{"formula": "bare Rh(111) surface", "case": "reaction TiCl4 → TiCl3* + Cl* (dissociative adsorption), 0.99 nm² cell", "xc": "r2SCAN+rVV10", "remark": "r2SCAN+rVV10's magnetism here may be an artefact", "zero-point correction to the activation barrier (from the adsorbed state) [eV]": 0.00, "zero-point correction to the transition-state energy (relative to the separated reactants) [eV]": 0.00, "zero-point correction to the adsorption energy before reaction [eV]": 0.00, "zero-point correction to the reaction energy (from the separated reactants to the product) [eV]": 0.01}
{"formula": "Pt", "case": "Zr–vacancy pair, in the lowest form on its migration path", "xc": "RPBE", "remark": "a rival form or path lies close; the same calculation in PBEsol missed its lab check", "relaxation volume [Å³]": -2.6}
{"formula": "GaN", "case": "Zr atom occupying a Ga lattice site, charge +1, no free-carrier scattering, 1e20 defects/cm³", "xc": "HSE06 (partly with r2SCAN force constants) + T-matrix and Boltzmann transport", "remark": "the same calculation in r2SCAN missed its lab check on dopants that give free carriers; the defect's scattering is probably a little low; from a small supercell, whose images affect the defect strongly", "mean phonon-defect scattering rate from the force-constant change alone (1 THz) [ns⁻¹]": 0.088, "mean phonon-defect scattering rate from the force-constant change alone (1.5 THz) [ns⁻¹]": 0.46, "mean phonon-defect scattering rate from the force-constant change alone (2 THz) [ns⁻¹]": 1.5, "mean phonon-defect scattering rate from the force-constant change alone (3 THz) [ns⁻¹]": 9.5, "mean phonon-defect scattering rate from the force-constant change alone (4 THz) [ns⁻¹]": 40, "mean phonon-defect scattering rate from the force-constant change alone (6 THz) [ns⁻¹]": 15}
{"formula": "Sb(C₆H₄O₂)(OH)₂⁻ (aq)", "case": "seesaw, singlet, ligand bound by 2 phenolic O; ligand, in any protonation state: catecholate", "xc": "ωB97M-V/SMD//B3LYP-D4 with no outer waters", "HOMO energy [eV]": -7.450, "LUMO energy (may be a diffuse state) [eV]": 1.049, "continuum solvation energy [kJ/mol]": -241.9, "dipole moment (about the center of mass) [D]": 3.12}
{"formula": "Pd₂Be", "sg": "I4/mmm, tetragonal", "case": "averaged over orientations, single crystal with fully diffuse surfaces", "xc": "r2SCAN + spin-orbit coupling + a Boltzmann size-effect model", "remark": "not checked against measurements; its bulk resistivity comes from a calculation that missed its lab check", "thin-film resistivity at 295 K (5 nm thick) [μΩ cm]": 11.7, "thin-film resistivity at 295 K (10 nm thick) [μΩ cm]": 7.99, "thin-film resistivity at 295 K (20 nm thick) [μΩ cm]": 5.89, "thin-film resistivity at 295 K (50 nm thick) [μΩ cm]": 4.48}
{"formula": "InGaZnO₄", "sg": "P2/m, monoclinic", "case": "Hf atom occupying an In lattice site paired with interstitial O, Ga and Zn ordered in rows, charge +2, spin 1/2, on the In site with 6 O at a mean 2.19 Å, about Cs symmetry, nucleus: O with 1 O at 1.32 Å, 1 Ga at 2.22 Å and 1 Hf at 2.30 Å, part of the defect and with the most spin", "xc": "hybrid DFT (HSE06)", "isotropic ¹⁷O hyperfine coupling a [MHz]": -44.5, "axial ¹⁷O hyperfine coupling b (A∥ = a + 2b) [MHz]": -91.3, "net spin on the atom (in its Voronoi cell) [electrons]": 0.521, "net s spin on the atom (in its PAW sphere) [electrons]": 0.009, "net p spin on the atom (in its PAW sphere) [electrons]": 0.436}
{"formula": "gas-phase dissociation GeHEt → GeEt + H", "xc": "ωB97M-V//ωB97X-D3(BJ)", "remark": "not checked against measurements", "bond dissociation energy at 0 K [eV]": 2.90}
{"formula": "indium gallium oxide (amorphous, 1 In per 1 Ga)", "case": "O atom (bonded to 2 In and 1 Ga; 2.60 Å from the defect) at interstitial H (charge -1; as H on metal; nearest metals Ga at 1.6 Å, In at 1.8 Å, Ga at 3.3 Å, In at 3.3 Å and In at 3.5 Å)", "xc": "DFT (r2SCAN)", "remark": "not checked against measurements; a learned potential made the glass; usually not the lowest form at this charge; includes a lasting rearrangement of the glass; without the cell's charged background, about 0.2 eV higher per unit of positive charge; with the core hole its sign may differ", "initial-state O 1s binding-energy shift (relative to its element's mean in the defect-free film) [eV]": -0.40, "initial-state O 1s binding-energy shift (relative to the same atom without the defect) [eV]": -0.23}
{"formula": "gas-phase ion-pair process e⁻ + In(NH₂)₂ → In(NH₂)⁺ + NH₂⁻ + e⁻", "xc": "r2SCAN-D4//ωB97X-D3(BJ)", "remark": "not checked against measurements", "thermochemical threshold energy at 0 K [eV]": 8.57}
{"formula": "gas-phase ion-pair formation e⁻ + GaMe2(NiPr2) → GaMe2⁻ + NiPr2⁺ (rearranged) + e⁻", "xc": "B2GP-PLYP-D3(BJ)//ωB97X-D3(BJ)", "remark": "not checked against measurements", "thermochemical threshold energy at 0 K [eV]": 7.56}
{"formula": "NO on defective single-layer MoS₂ (unsupported), with 1 in 16 S sites of the top S layer vacant", "case": "coverage 0.72 per nm², intact", "xc": "ωB97M-V//r2SCAN+rVV10", "remark": "not checked against measurements", "adsorption energy (negative if bound) [eV]": -2.49}
{"formula": "(10-14)[1-210] STGB in hcp Ru", "xc": "DFT (r2SCAN)", "shortest Ru-Ru distance [Å]": 2.36}